Computed values

Crystal & Space group & Case & Method & Remark & Result \\
\hline
gallium arsenide & F$\bar{4}$3m & interstitial Ni at the As core of the vacancy-type Frank partial dislocation, b = 1/3⟨111⟩, ξ = ⟨110⟩, SF plane (111), best core geometry from the search, supercell length 16.0 Å per defect along the line & r2SCAN & - & distance from Ni to its nearest atom (in the bulk, charge 0) 2.39 Å; Löwdin charge of Ni (in the bulk, charge 0) 0.48 e; relaxation volume (in the bulk, charge 0) 7.4 Å³ \\
an extra Ni atom in amorphous Nb2O5 & - & charge 0, mean over cells' lowest sites & r2SCAN & this method missed its lab check; a learned potential made the glass; charge or spin leaves the guest in some cells; an electronic state is unsure & distance from Ni to its nearest atom 1.91 Å \\
gallium phosphide & F$\bar{4}$3m & substitutional Ni on the Ga site at the Ga-core 30° Shockley partial, Burgers vector 1/6⟨112⟩, line along ⟨110⟩, glide plane (111), core structure: glide set, with its core atoms paired along the line, one defect per 15.4 Å of line & r2SCAN & - & distance from Ni to its nearest atom (in the bulk, charge -1) 2.27 Å; Löwdin charge of Ni (in the bulk, charge -1) 0.83 e; Hirshfeld moment of Ni (in the bulk, charge -1) 1.23 μB \\
Ni interstitial in a-As$_{2}$Se$_{3}$ & - & q = +1, average of the lowest-energy sites of the cells & r2SCAN & this method missed its lab check; a learned potential made the glass; the guest binds to a flaw of the glass in some cells & distance from Ni to its nearest atom 2.33 Å \\